compound, symmetry, system, method, surface energy [J/m2]
TaAsO5, P4/n, "(100) surface, 10.0 Å film", HSE, 1.28